Task: estimate the GGA-PBE result for Zn2CdS3 (space group No. 156) ((0001)-plane biaxial strain: +0.8%).
Answer: hole effective mass mh* harmonically averaged over directions 0.470 m0

Q: What does revTPSS give for MoW2O9 (space group No. 65) (remark: doubtful: the gap is so narrow that the bands may be inverted)?
A: The hole effective mass mh* harmonically averaged over directions is 1.841 m0.

Q: What does LDA give for a 2D sheet of ordered WS1.5Se0.5 (remark: doubtful)?
A: The hole effective mass mh* harmonically averaged over directions is 2.239 m0.

Q: What does PBEsol+D3 give for a sheet of PbHgSe2 (+1.5% biaxial strain in its plane)?
A: The hole effective mass mh* harmonically averaged over directions is 0.139 m0, the total energy per atom referenced to zero strain is 3.182 meV per atom and the mean normal membrane stress (tension positive) is 0.840 N/m.

Task: estimate the r²SCAN result for MgSiO3 (space group Cm) (at 10 GPa) (remark: doubtful).
Answer: hole effective mass mh* harmonically averaged over directions 1.667 m0

Q: What does r²SCAN give for NaLiNb2O6 (space group R3)?
A: The hole effective mass mh* harmonically averaged over directions is 2.782 m0.

Task: estimate the r²SCAN result for Ti2LaLiO6 (space group No. 121) (at a pressure of 1.5 GPa) (remark: doubtful).
Answer: hole effective mass mh* harmonically averaged over directions 2.272 m0

Task: estimate the GGA-PBEsol result for Bi2PbZrO6 (space group Pmm2) (remark: doubtful).
Answer: hole effective mass mh* harmonically averaged over directions 1.131 m0

Task: estimate the LDA result for CdZn3S2Te2 (space group P-4m2) (+0.8% biaxial strain in the (001) plane) (remark: doubtful).
Answer: hole effective mass mh* harmonically averaged over directions 0.232 m0

Q: What does LDA give for Hf2CaBaO6 (space group No. 6) (remark: doubtful)?
A: The hole effective mass mh* harmonically averaged over directions is 1.712 m0.

Task: estimate the GGA-PBEsol result for MgCdZn3Se5 (space group R3m) (on the lattice of MgCdZn3S5).
Answer: hole effective mass mh* harmonically averaged over directions 0.371 m0

Task: estimate the optB88-vdW result for Zn3Mg4O7 (space group No. 166) ((0001)-plane biaxial strain: +2.4%).
Answer: hole effective mass mh* harmonically averaged over directions 1.310 m0

Q: What does WC give for a sheet of Bi4Te3Se3 (+1.5% biaxial strain in its plane)?
A: The hole effective mass mh* harmonically averaged over directions is 1.606 m0.

Q: What does GGA-PBE give for Cd2AlNbS6 (space group R3) (+1.5% biaxial strain in the (11-20) plane, other dimensions held) (remark: doubtful)?
A: The hole effective mass mh* harmonically averaged over directions is 0.415 m0.

Task: estimate the GGA-PBE result for Ga4AsP3 (space group P-43m) (+1.2% uniaxial strain along [110]).
Answer: hole effective mass mh* harmonically averaged over directions 0.158 m0, total energy per atom referenced to zero strain 1.092 meV per atom and stress along the uniaxial loading direction (positive for tension) 1.447 GPa

Task: estimate the GGA-PBEsol result for Ga3BP4 (space group No. 160).
Answer: hole effective mass mh* harmonically averaged over directions 0.230 m0

Q: What does GGA-PBEsol give for TaNbO5 (space group P2/m) (+2.25% biaxial strain in the (001) plane) (remark: doubtful)?
A: The hole effective mass mh* harmonically averaged over directions is 5.309 m0.

Task: estimate the r²SCAN result for spinel tritin tetranitride (remark: doubtful).
Answer: hole effective mass mh* harmonically averaged over directions 0.810 m0

Task: estimate the GGA-PBE result for MgCdZn2O4 (space group Pmm2) (remark: doubtful).
Answer: hole effective mass mh* harmonically averaged over directions 0.501 m0

Task: estimate the GGA-PBEsol result for a sheet of YSnSbS4.
Answer: hole effective mass mh* harmonically averaged over directions 0.302 m0

Q: What does BLYP+D3 give for sinoite (disilicon dinitride oxide) (uniaxial strain ε = +1% along [100])?
A: The hole effective mass mh* harmonically averaged over directions is 1.984 m0.

Task: estimate the rSCAN result for alpha-germanium(II) selenide (uniaxial strain ε = -0.75% along [001]) (remark: doubtful).
Answer: hole effective mass mh* harmonically averaged over directions 1.205 m0

Task: estimate the r²SCAN result for Li8PbO6 (octalithium plumbate) (space group No. 148) (+1.6% [0001] uniaxial strain, lateral dimensions fixed) (remark: doubtful).
Answer: hole effective mass mh* harmonically averaged over directions 1.589 m0

Q: What does r²SCAN give for BiAgO2 (space group No. 99) (remark: doubtful: the gap is so narrow that the bands may be inverted)?
A: The hole effective mass mh* harmonically averaged over directions is 0.534 m0.

Task: estimate the PBE+D3(BJ) result for AuAgLi3Cl5 (space group No. 44).
Answer: hole effective mass mh* harmonically averaged over directions 2.136 m0

Q: What does GGA-PBEsol give for cubic perovskite PbSnO3 (space group Pm-3m) (at 9 GPa) (remark: doubtful)?
A: The hole effective mass mh* harmonically averaged over directions is 1.413 m0.

Q: What does GGA-PBEsol give for 3C-carborundum (+1.2% [001]/[110] shear strain)?
A: The hole effective mass mh* harmonically averaged over directions is 0.515 m0, the total energy per atom referenced to zero strain is 1.133 meV per atom and the tangential stress is 2.926 GPa.
In experiments on unstrained SiC (3C, F-43m), the hole mass is 0.45 m_e.

Q: What does r²SCAN give for AlSc2InN4 (space group No. 156)?
A: The hole effective mass mh* harmonically averaged over directions is 0.828 m0.

Q: What does optB88-vdW give for ordered Mg0.5Zn0.5O (space group No. 115) ((001)-plane biaxial strain: -1.2%)?
A: The hole effective mass mh* harmonically averaged over directions is 0.792 m0, the total energy per atom referenced to zero strain is 0.951 meV per atom and the direction-averaged in-plane stress σip (positive for tension) is -1.050 GPa.

Task: estimate the GGA-PBEsol result for NiCaO2 (space group No. 166).
Answer: hole effective mass mh* harmonically averaged over directions 0.979 m0 and largest local magnetic moment (spin contribution) 1.502 μ_B

Task: estimate the PBE+SOC result for ordered Ga1.5Al0.5O3 (space group No. 8) ((100)-plane biaxial strain: +1%).
Answer: hole effective mass mh* harmonically averaged over directions 3.528 m0

Q: What does r²SCAN give for pyrochlore indium digermanate ((001)-plane biaxial strain: -2%) (remark: doubtful)?
A: The hole effective mass mh* harmonically averaged over directions is 1.709 m0.